Calculated properties

Q: What does DFT (r2SCAN) give for HfGaGe in Cmcm?
A: The plasma frequency is 5.19 eV, the rms Fermi velocity is 7.19 ×10⁵ m/s, the resistivity times mean free path is 14.0 ×10⁻¹⁶ Ω m², the lowest plasma frequency is 4.12 eV, the highest plasma frequency is 5.71 eV and the resistivity times mean free path along best axis is 11.2 ×10⁻¹⁶ Ω m².

Task: estimate the DFT (r2SCAN) result for orthorhombic Ta$_{2}$Co$_{3}$Rh$_{3}$ in Pmmm.
Answer: plasma frequency 3.92 eV, rms Fermi velocity 3.83 ×10⁵ m/s, resistivity times mean free path 13.8 ×10⁻¹⁶ Ω m², lowest plasma frequency 3.17 eV, highest plasma frequency 4.27 eV and resistivity times mean free path along best axis 11.4 ×10⁻¹⁶ Ω m²

Q: What does DFT (r2SCAN) give for tetragonal CaAgSn$_{2}$ in I4/mmm?
A: The plasma frequency is 4.09 eV, the rms Fermi velocity is 7.51 ×10⁵ m/s, the resistivity times mean free path is 23.5 ×10⁻¹⁶ Ω m², the lowest plasma frequency is 4.04 eV, the highest plasma frequency is 4.18 eV and the resistivity times mean free path along best axis is 21.5 ×10⁻¹⁶ Ω m².

Q: What does DFT (r2SCAN) give for Ni2PtGa in P4/mmm?
A: The plasma frequency is 4.09 eV, the rms Fermi velocity is 4.21 ×10⁵ m/s, the resistivity times mean free path is 13.6 ×10⁻¹⁶ Ω m², the lowest plasma frequency is 3.62 eV, the highest plasma frequency is 4.31 eV and the resistivity times mean free path along best axis is 12.6 ×10⁻¹⁶ Ω m².

Task: estimate the r²SCAN+rVV10 result for trigonal BiScS$_{2}$ in P3m1.
Answer: plasma frequency 4.27 eV, rms Fermi velocity 10.6 ×10⁵ m/s, resistivity times mean free path 28.8 ×10⁻¹⁶ Ω m², lowest plasma frequency 0.34 eV, highest plasma frequency 5.22 eV and resistivity times mean free path along best axis 19.3 ×10⁻¹⁶ Ω m²

Q: What does DFT (r2SCAN) give for LaPd7Bi2 in I4/mmm?
A: The plasma frequency is 3.62 eV, the rms Fermi velocity is 5.34 ×10⁵ m/s, the resistivity times mean free path is 22.6 ×10⁻¹⁶ Ω m², the lowest plasma frequency is 3.31 eV, the highest plasma frequency is 3.76 eV and the resistivity times mean free path along best axis is 20.2 ×10⁻¹⁶ Ω m².

Task: estimate the DFT (r2SCAN) result for orthorhombic NbPt$_{5}$ in Cmmm.
Answer: plasma frequency 4.41 eV, rms Fermi velocity 4.02 ×10⁵ m/s, resistivity times mean free path 11.2 ×10⁻¹⁶ Ω m², lowest plasma frequency 3.57 eV, highest plasma frequency 4.86 eV and resistivity times mean free path along best axis 9.53 ×10⁻¹⁶ Ω m²

Q: What does DFT (r2SCAN) give for Ti2Se3 in R-3c?
A: The plasma frequency is 0.67 eV, the rms Fermi velocity is 1.56 ×10⁵ m/s, the resistivity times mean free path is 211 ×10⁻¹⁶ Ω m², the lowest plasma frequency is 0.65 eV, the highest plasma frequency is 0.68 eV and the resistivity times mean free path along best axis is 198 ×10⁻¹⁶ Ω m².